- corundum (Al2O3), point defect Cu_Al, charge 0, spin 1, about C3 symmetry, nucleus: Al with 6 O at 1.86 to 1.97 Å, 2.64 Å from the atom with the most spin: r2SCAN on HSE06 geometries ²⁷Al quadrupolar coupling constant 2.30 MHz, spin-up minus spin-down electron count in the atom's Voronoi cell -0.003 electrons
- wurtzite AlN in P63mc, H_i–V_Al center, charge 0, spin 1, about Cs symmetry, nucleus: Al with 4 N at 1.87 to 1.89 Å, 1.89 Å from the atom with the most spin, mean of 2 alike: HSE ²⁷Al quadrupolar coupling constant 3.75 MHz, asymmetry parameter of the electric-field-gradient (EFG) tensor 0.43, spin-up minus spin-down electron count in the atom's Voronoi cell 0.004 electrons, s-orbital spin population in the atom's PAW sphere -0.003 electrons, net p-electron spin within the atom's projector augmented-wave sphere -0.003 electrons, d contribution to the site's PAW-sphere spin magnetisation 0.005 electrons